Calculated properties

fluorite CaF₂, Crᵢ diffusion, path: the lowest for long-range travel, charge +3; HSE (remark: the supercell may bias an open shell's anisotropy; not checked against measurements); biaxial strain sensitivity of the activation energy for migration, (001) plane, tension positive, signed minimum over orientations: -79 meV/%; dE_m/dε for in-plane biaxial strain, (001) plane (ε > 0 in tension, max. over orientations): 4 meV/%; lower limit over orientations of the slope of hopping barrier versus tensile strain, uniaxial loading along [110]: -98 meV/%; maximum strain derivative of the migration barrier over orientations, uniaxial stress along [110] (tensile strain positive): 58 meV/%